Computed values

[HSE06] La3RhAg2In3 (space group P31m), neutral Ag vacancy, 27-atom cell, from the pure elements (remark: doubtful: it includes the strain energy of another functional's geometry): formation energy = 0.88 eV
[mBEEF] Pd2AuAgSn4 (space group P2/m), neutral Sn vacancy (next to 2 Ag, 1 Au and 3 Pd), 32-atom cell, from the pure elements (remark: doubtful: it includes the strain energy of another functional's geometry): formation energy = 1.73 eV